monoclinic HfO$_2$(001) after fluorination, with 7.6 F atoms/nm² in bridge sites, surface Hf atom (bonded to 4 O and 2 F, and to O of the adsorbate; 1.0 Å below the adsorbate-free surface's top heavy atom) beside intact adsorbed acetylacetone (enol), surface coverage 0.95 nm⁻² by r2SCAN on r2SCAN+rVV10 geometries (remark: one of several forms of this termination; the surface is metastable, as it has a lower form) → Bader charge of Hf (ground state) 2.68 e, Bader charge of Hf (with the core hole, counting its charge) 2.85 e